First-principles data

diffusion Monte Carlo on cohesion (with LDA's fixed nodes, against r2SCAN) predicts that LiCaSb (Pnma) has a cohesive energy correction ΔE$_{coh}$ from diffusion quantum Monte Carlo of -0.07 eV/atom.
diffusion Monte Carlo on cohesion (with LDA's fixed nodes, against r2SCAN+rVV10) gives Y$_4$SbO$_4$Br (Cmmm) a cohesive energy correction ΔE$_{coh}$ from diffusion quantum Monte Carlo of -0.02 eV/atom.
diffusion Monte Carlo on cohesion (with LDA's fixed nodes, against r2SCAN+rVV10) predicts that zirconium dibromide (R3m) has a cohesive energy correction ΔE$_{coh}$ from diffusion quantum Monte Carlo of -0.05 eV/atom.
diffusion Monte Carlo on cohesion (with LDA's fixed nodes, against r2SCAN+rVV10) gives ScHS (P$\bar{6}$m2) a cohesive energy correction ΔE$_{coh}$ from diffusion quantum Monte Carlo of -0.24 eV/atom and a downward DMC correction to the cohesive energy of 0.24 eV/atom.
diffusion Monte Carlo on cohesion (with LDA's fixed nodes, against r2SCAN) predicts that Be$_2$PH (R$\bar{3}$m) has a cohesive energy correction ΔE$_{coh}$ from diffusion quantum Monte Carlo of -0.23 eV/atom.
diffusion Monte Carlo on cohesion (with LDA's fixed nodes, against r2SCAN+rVV10) predicts that antiperovskite Ca$_3$SbN has a cohesive energy correction ΔE$_{coh}$ from diffusion quantum Monte Carlo of -0.40 eV/atom.
diffusion Monte Carlo on cohesion (with LDA's fixed nodes, against r2SCAN+rVV10) predicts that MgBe2P2 (P-3m1) has a cohesive energy correction ΔE$_{coh}$ from diffusion quantum Monte Carlo of -0.38 eV/atom.
diffusion Monte Carlo on cohesion (with LDA's fixed nodes, against r2SCAN+rVV10) predicts that selenium(IV) oxide (Ama2) has a cohesive energy correction ΔE$_{coh}$ from diffusion quantum Monte Carlo of -0.23 eV/atom.
diffusion Monte Carlo on cohesion (with LDA's fixed nodes, against r2SCAN) predicts that Mg$_3$SbN (Pm$\bar{3}$m) has a cohesive energy correction ΔE$_{coh}$ from diffusion quantum Monte Carlo of -0.11 eV/atom.
diffusion Monte Carlo on cohesion (with LDA's fixed nodes, against r2SCAN+rVV10) predicts that CsNa$_2$BSe$_3$ (Pmmn) has a cohesive energy correction ΔE$_{coh}$ from diffusion quantum Monte Carlo of -0.07 eV/atom.
diffusion Monte Carlo on cohesion (with LDA's fixed nodes, against r2SCAN) gives CaCdF$_4$ (P4/mmm) a cohesive energy correction ΔE$_{coh}$ from diffusion quantum Monte Carlo of 0.01 eV/atom.
diffusion Monte Carlo on cohesion (with LDA's fixed nodes, against r2SCAN+rVV10) gives sulphur dioxide (Aea2) a cohesive energy correction ΔE$_{coh}$ from diffusion quantum Monte Carlo of -0.23 eV/atom.
diffusion Monte Carlo on cohesion (with LDA's fixed nodes, against r2SCAN+rVV10) predicts that chlorine monofluoride (P2$_1$/c) has a cohesive energy correction ΔE$_{coh}$ from diffusion quantum Monte Carlo of -0.28 eV/atom.
diffusion Monte Carlo on cohesion (with LDA's fixed nodes, against r2SCAN) predicts that MgZrN$_2$ (R$\bar{3}$m) has a cohesive energy correction ΔE$_{coh}$ from diffusion quantum Monte Carlo of 0.05 eV/atom.
diffusion Monte Carlo on cohesion (with LDA's fixed nodes, against r2SCAN+rVV10) predicts that AsSeI (P3m1) has a cohesive energy correction ΔE$_{coh}$ from diffusion quantum Monte Carlo of -0.25 eV/atom.
diffusion Monte Carlo on cohesion (with LDA's fixed nodes, against r2SCAN+rVV10) predicts that P4Se3 (R3) has a cohesive energy correction ΔE$_{coh}$ from diffusion quantum Monte Carlo of -0.18 eV/atom.
diffusion Monte Carlo on cohesion (with LDA's fixed nodes, against r2SCAN) gives Na4ScO2F3 (R-3m) a cohesive energy correction ΔE$_{coh}$ from diffusion quantum Monte Carlo of -0.02 eV/atom.
diffusion Monte Carlo on cohesion (with LDA's fixed nodes, against r2SCAN) predicts that beryllium selenate (I$\bar{4}$) has a cohesive energy correction ΔE$_{coh}$ from diffusion quantum Monte Carlo of -0.09 eV/atom.
diffusion Monte Carlo on cohesion (with LDA's fixed nodes, against r2SCAN+rVV10) predicts that MgBe3S4 (I-42m) has a cohesive energy correction ΔE$_{coh}$ from diffusion quantum Monte Carlo of -0.26 eV/atom.
diffusion Monte Carlo on cohesion (with LDA's fixed nodes, against r2SCAN+rVV10) gives beryllium arsenide (P4$_2$/nmc) a cohesive energy correction ΔE$_{coh}$ from diffusion quantum Monte Carlo of -0.42 eV/atom.
diffusion Monte Carlo on cohesion (with LDA's fixed nodes, against r2SCAN) gives MgBe$_2$N$_2$ (P$\bar{3}$m1) a cohesive energy correction ΔE$_{coh}$ from diffusion quantum Monte Carlo of -0.21 eV/atom.
diffusion Monte Carlo on cohesion (with LDA's fixed nodes, against r2SCAN+rVV10) gives Sr(NH$_3$)$_2$Cl$_2$ (C2/m) a cohesive energy correction ΔE$_{coh}$ from diffusion quantum Monte Carlo of -0.05 eV/atom.
diffusion Monte Carlo on cohesion (with LDA's fixed nodes, against r2SCAN+rVV10) gives potassium dodecahydrododecaborate (Fm$\bar{3}$) a cohesive energy correction ΔE$_{coh}$ from diffusion quantum Monte Carlo of -0.10 eV/atom.
diffusion Monte Carlo on cohesion (with LDA's fixed nodes, against r2SCAN+rVV10) predicts that SbSeI (Pnma) has a cohesive energy correction ΔE$_{coh}$ from diffusion quantum Monte Carlo of -0.18 eV/atom.